Simulation summary

Q: What does r²SCAN give for a pair of substitutional nickel (replacing copper) and interstitial hydrogen atoms in cubic Cu (copper) (Fm3̄m) (108-site supercell, pair separation 1.64 Å, 4 common host neighbors, H coordinated by 5 Cu)?
A: The d_min(H-Cu) is 1.84 angstrom.